Simulation summary

| Formula | System | Functional | Remark | Minimum segregation energy over all sites, relative to the most stable bulk Rh site (negative if bound) [eV] |
|---|---|---|---|---|
| O at the Σ3 (111)[1-10] symmetric tilt grain boundary (coherent twin) in fcc Rh | 1.33 solute atoms per nm² | RPBE | the same calculation in r2SCAN missed its lab check; the solute's site lies off the boundary plane | -0.03 |